{"formula": "C10H22O4SeSn2", "sg": "P-1", "xc": "r2SCAN+rVV10", "conduction-band effective mass [m0]": 38.00}
{"formula": "Pm₄N₂S₃", "sg": "No. 12", "xc": "r2SCAN", "conduction-band effective mass [m0]": 1.10}
{"formula": "CuLaBaTe₃", "sg": "No. 63", "xc": "r2SCAN+rVV10", "conduction-band effective mass [m0]": 0.56}
{"formula": "SmLaK₂S₄", "sg": "No. 10", "xc": "r2SCAN+rVV10", "conduction-band effective mass [m0]": 0.66}
{"formula": "Mn₂NiTl₃F₉", "sg": "No. 164", "xc": "r2SCAN+U", "conduction-band effective mass [m0]": 0.71}
{"formula": "BiTe₂", "sg": "No. 12", "xc": "r2SCAN+rVV10", "conduction-band effective mass [m0]": 0.17}
{"formula": "Tl₂SeCl₆", "sg": "No. 225", "xc": "r2SCAN+rVV10", "conduction-band effective mass [m0]": 0.54}
{"formula": "RhCuCsF₆", "sg": "No. 74", "xc": "r2SCAN", "conduction-band effective mass [m0]": 10.00}